AlCu<sub>2</sub>Ni<sub>6</sub>Ca<sub>3</sub> (space group R-3m) by r2SCAN -> color coordinate L* 81, CIELAB a* (+ red, − green) 1, b* 7, chroma C* 7
AuPd<sub>5</sub>P<sub>2</sub> (space group Immm) by r2SCAN -> color coordinate L* 78, CIELAB a* (+ red, − green) 4, b* 9, chroma C* 10
PrPdIn2 (space group I4mm, No. 107) by r2SCAN -> color coordinate L* 79, CIELAB a* (+ red, − green) -1, b* 2, chroma C* 2
Be<sub>17</sub>Hf<sub>2</sub> (space group R-3m) by r2SCAN -> color coordinate L* 77, CIELAB a* (+ red, − green) 0.00, b* 3, chroma C* 3